crystal, symmetry, case, method, remark, surface formation energy [J m-2]
Pd7InSb2As2(001), "C2/m, #12", 15.1 Å film, SCAN+rVV10, doubtful: it includes the strain energy of another functional's geometry, 1.4
Na3ErCl6(010), "P2_1/c, #14", 7.3 Å film, DFT (PBEsol), -, 0.2